DFT (r2SCAN) predicts that the neutral V_O defect (next to 2 Al) in barium aluminum niobate in P4/mmm (cell size N_atoms = 40) (remark: doubtful: the moment doesn't fit the electron count, so bands are partly filled on this k-mesh) has a net spin moment of the cell of 0.889 μB and a largest spin moment on one atom of 0.127 μB.
r²SCAN+rVV10 predicts that Ga substituting for W in WO3 in Pm-3m (1 in 8) (remark: doubtful) has a net spin moment of the cell of 3 μB and a largest spin moment on one atom of 0.301 μB.
rVV10 predicts that a neutral F vacancy (site 3 of 6) in NiV2F12 in P-1 (45-atom cell) has a net spin moment of the cell of 6.996 μB and a largest spin moment on one atom of 1.674 μB.
DFT (r2SCAN) predicts that the Cl_S defect (next to 4 Cd) in CdZnSSe in P3m1 (doped with 25% chlorine) (remark: doubtful) has a net spin moment of the cell of 0.156 μB and a largest spin moment on one atom of 0.044 μB.
DFT (r2SCAN) predicts that the Re_Ta defect in rhombohedral Ba2BiTaO6 (1 of 4 replaced) has a net spin moment of the cell of 2 μB.
DFT-PBEsol predicts that a neutral H interstitial in BeZnTe2 in P-4m2 (32-atom cell) has a net spin moment of the cell of 1 μB and a largest spin moment on one atom of 0.130 μB.
r²SCAN+rVV10 gives In substituting for Si (site 2 of 2) in alpha-Si3N4 in P31c (1 in 12) a net spin moment of the cell of 1 μB and a largest spin moment on one atom of 0.219 μB.
rVV10 predicts that the Cl_O defect (2-fold site) in CaP2O4H4 in C2/c (1 of 16 replaced) has a net spin moment of the cell of 1 μB and a largest spin moment on one atom of 0.178 μB.
HLE17 predicts that the W_Mg defect in antifluorite dimagnesium carbide (1 of 32 replaced) (remark: doubtful: the moment doesn't fit the electron count, so bands are partly filled on this k-mesh) has a net spin moment of the cell of 3.704 μB and a largest spin moment on one atom of 1.756 μB.
PBEsol+D3(BJ) gives the As_Se defect in In2TeSe in Cm (1 of 9 replaced) (remark: doubtful) a net spin moment of the cell of 0.016 μB and a largest spin moment on one atom of 0.001 μB.
LDA+U gives the Cu_Ca defect in tricalcium uranate in R-3 (1 of 12 replaced) a net spin moment of the cell of 1 μB and a largest spin moment on one atom of 0.529 μB.
PBEsol+U predicts that the Mn_In defect in chalcopyrite copper indium telluride (doped with 25% manganese) (remark: doubtful: the moment doesn't fit the electron count, so bands are partly filled on this k-mesh) has a net spin moment of the cell of 4.23 μB and a largest spin moment on one atom of 4.364 μB.